Computed values

compound & space group & case & theory & remark & result \\
\hline
SnCd$_2$S$_2$Se & I4mm, No. 107 & (110) plane strained biaxially by -0.75% & SevenNet-0 (machine-learned potential) & doubtful: it relaxed to a cell whose proportions differ from the given one's by over 8% & energy relative to the unstrained structure 0.601 meV atom⁻¹; avg. in-plane stress (+ = tension) -0.537 GPa \\
Cr$_4$AlN$_3$ & P6$_3$/mmc, No. 194 & - & r²SCAN & - & average volume per atom 11 Å³/atom \\
Ni8As2P & C2/m & +1.6% biaxial strain in the (001) plane & GGA-PBEsol & - & average volume per atom 11 Å³/atom \\
C$_{10}$H$_2$I$_2$O$_2$S$_2$ & P2$_1$/c, No. 14 & at p = 4.5 GPa & HSE06+D3(BJ) & - & calculated smallest direct gap 0.952 eV; hole conductivity effective mass (directional harmonic mean) 0.986 mₑ \\
GaAlSe$_3$ & Cmc2$_1$, No. 36 & under uniaxial strain of +2% in the [001] direction, other dimensions fixed & r²SCAN+D3(BJ) & - & calculated smallest direct gap 1.266 eV \\
Ta$_4$Co$_3$Ir$_3$Al$_6$ & Fmm2, No. 42 & Fmm2 configuration, 50% heteroatomic pairs & PET-OMat-S (machine-learned potential) & - & formation energy -0.4 eV/atom \\
TiGeO4 & I-4m2 & - & r²SCAN & - & mass per unit volume 4.628 g/cc; mean NN distance 1.897 Å \\
PdAu$_2$Zn$_2$ & R$\bar{3}$m, No. 166 & - & r²SCAN+SOC & - & calculated band gap 0.0 eV \\
Hf$_3$TaNi$_4$ & P4/mmm, No. 123 & - & MACE-MPA-0 (machine-learned potential) & without LO-TO splitting & ω$_{max}$(Γ) 143 cm-1 \\
BeCu$_2$PbSe$_4$ & Ama2, No. 40 & under +1.5% shear between [010] and [001] & HSE & - & D(E) averaged from about 0.4 eV below to about 0.4 eV above E$_F$ 0.189 states/eV per atom \\
LiTaTe2 & P63/mmc & - & r²SCAN & - & elastic constant C$_{13}$ 32.54 GPa; elastic constant C$_{33}$ 81.03 GPa; elastic constant C$_{44}$ 33.48 GPa; ν (Hill average) 0.231; longitudinal wave speed c$_L$ in a polycrystal 3.602 km/s; aggregate shear-wave velocity V$_S$ 2.129 km/s \\
C$_2$H$_6$Hg$_2$O$_6$S$_2$ & C2/c, No. 15 & at p = 4.5 GPa & r²SCAN+D3(BJ) & - & first-shell Hg bond distance (max.) 2.270 Å; volumetric strain -13.41 % \\
C6H6N2O2Te & P-1 & - & MACE-MPA-0+D3(BJ) (machine-learned potential) & without LO-TO splitting & ω$_{max}$(Γ) 3347 cm-1 \\
NiCu10Al3 & P3m1 & - & LDA & doubtful: it includes the strain energy of another functional's geometry & formation energy 0.0 eV/atom \\
CuIn3As2Se2 & P-4m2 & - & HSE & - & calculated smallest direct gap 0.499 eV \\
CdHgS2 & P4/mmm & - & HSE & - & average volume per atom 21 Å³/atom \\
zinc aluminate spinel & Fd$\bar{3}$m, No. 227 & under +3% shear between [001] and [110] & GW (G₀W₀@r²SCAN) & - & calculated smallest direct gap 6.747 eV \\
Ti2CrN3 & I4/mmm & -0.75% biaxial strain in the (001) plane & PBEsol+DMFT & - & largest long-lived d-shell local moment in the paramagnetic state 1.701 μB; largest instantaneous d-electron local moment 2.330 μB \\
ZrHfCrC & P$\bar{6}$m2, No. 187 & lattice parameters set to ZrWCrC values & GGA-PBEsol & - & D(E) averaged from about 0.2 eV below to about 0.2 eV above E$_F$ 1.046 states/eV per atom; highest spin magnetic moment among all atomic sites 0.000 μB \\
Pb4Sb6S13 & P1 & - & r²SCAN+rVV10 & - & first-shell Sb bond distance (max.) 3.393 Å \\
RhNiSi$_3$Ge & Pm, No. 6 & - & r²SCAN & doubtful: the average over energy may be far from the value at the Fermi level itself, and can even change the other way & D(E) averaged from about 0.4 eV below to about 0.4 eV above E$_F$ 0.222 states/eV per atom \\
Nb$_5$Pb & Cmmm, No. 65 & (010) plane strained biaxially by -0.5% & r²SCAN & - & calculated band gap 0.0 eV \\
Sc4Rh8Zn2InGa & I4/mmm & - & PET-OMat-S (machine-learned potential) & - & incompressibility 148 GPa \\
LaCuF$_6$ & R$\bar{3}$m, No. 166 & lattice parameters set to AcCuF$_6$ values & r²SCAN & - & net magnetic moment μ 0.2 μB/atom \\